{"formula": "NaLi2Fe3O6", "sg": "C2/m", "xc": "r2SCAN", "remark": "doubtful: the cell and its end members may not have kept one structure", "energy of mixing ΔE_mix (reference states: NaFeO2 and LiFeO2, both in space group R-3m) [meV atom⁻¹]": 18.98}